Computed values

Compound & Space group & System & Method & Remark & Result \\
\hline
LuNiB4 & Pbam & r2SCAN structure, axes c < a < b & LAK + Boltzmann transport with a constant relaxation time & the same calculation in r2SCAN missed its lab check on Hall coefficients for a constant mean free path; the mean Hall coefficient's sign depends on the scattering that is assumed; so anisotropic that a polycrystal's value can lie far from the mean & ordinary weak-field Hall coefficient at 295 K (negative if electron-like) (field along a) 0.372 ×10⁻¹⁰ m³/C; ordinary weak-field Hall coefficient at 295 K (negative if electron-like) (field along b) 0.010 ×10⁻¹⁰ m³/C; ordinary weak-field Hall coefficient at 295 K (negative if electron-like) (field along c) 3.86 ×10⁻¹⁰ m³/C; ordinary weak-field Hall coefficient at 295 K (negative if electron-like) (averaged over directions) 1.41 ×10⁻¹⁰ m³/C \\
non-crystalline In-Ga oxide of metal composition In:Ga = 1:5 & - & O vacancy holding one H (charge 0; as H on metal; the missing O was bonded to 3 Ga; nearest metals Ga at 1.8 Å, Ga at 1.8 Å, Ga at 2.4 Å, Ga at 3.4 Å and Ga at 3.5 Å) & LAK on r2SCAN geometries & not checked against measurements; a learned potential made the glass; this form is never the stable one in HSE06 & standard deviation of the whole ESR pattern from In, Ga and H hyperfine splittings 175.1 mT; standard deviation of the whole ESR pattern from In, Ga and H hyperfine splittings (without the nucleus that adds most) 44.9 mT; participation ratio of the spin (as a share of a cell of about 180 atoms) 0.046 \\
InGaZnO$_4$ & P2/m & point defect Fe$_{\mathrm{Ga}}$, Ga and Zn ordered in rows, charge +1, spin 2, about Cs symmetry, nucleus: Ga with 4 O at 1.87 to 1.91 Å, 3.1 Å from the atom with the most spin & DD-PBE0 on HSE06 geometries & the isotropic part lacks core polarization & isotropic ⁶⁹Ga hyperfine coupling a 7.79 MHz; axial ⁶⁹Ga hyperfine coupling b (A∥ = a + 2b) 0.96 MHz \\
bare Cu(111) & - & F atom (bonded to N; one of 2 alike) of intact adsorbed NF2, coverage 1.14 per nm² & RPBE ΔSCF on r2SCAN+rVV10 geometries & its lab check passed, but had no case like this & core-level F 1s binding energy (from the Fermi level, calibrated to one measured line) 684.42 eV \\
O vacancy near the SiO$_2$/4H-SiC(11$\bar{2}$0) interface & - & 2.2 Å into the amorphous SiO2 from interface 2, at a site bonded to 2 Si, Fermi level at the VBM of 4H-SiC, against O2 molecules & HSE06 & one site in one model; not checked against measurements & formation energy (charge +1) 7.13 eV; formation energy (charge 0) 5.72 eV \\
unsupported (100) nanosheet comprising 6 cationic layers of antipolar Pbca-ZrO$_2$ & - & indices referred to a 10.1 × 5.3 × 5.1 Å cell, in-plane lattice parameters optimized, as-cut areas used, clean surfaces & r2SCAN+rVV10 & not checked against measurements & effective coordination number in cation layer 1 (counted from the surface, mean of both faces) 5.4; effective coordination number in cation layer 2 (counted from the surface, mean of both faces) 6.8; effective coordination number in cation layer 3 (counted from the surface, mean of both faces) 6.9 \\
the aqueous cleavage of the Si-O bond of Si(OSiH3)F2-OSiH3 (a cluster model of SiO2) by F⁻ & - & 3 further explicit waters, etchant at 1 mol/L, associative path & ωB97M-V/SMD//B3LYP-D4 & this method missed its lab check; the change with temperature is unreliable & Gibbs energy barrier at 80 °C (largest rise from the reactants or any minimum reached first) 62.4 kJ/mol; log10 of the Eyring rate per bond in s⁻¹ (80 °C, 1 mol/L of etchant) 3.6 \\
α-cristobalite SiO$_2$(101) with a single-silanol density of 4.9 nm⁻² & - & band of the O-H stretch of weakly hydrogen-bonded OH bonded to Si (2 modes per cell) at the reacting site before the step Mo(CO)6 → Mo(CO)5* + CO, in-plane cell area of 1.6 nm² & PBEsol & - & mean length of the stretching bonds 0.985 Å \\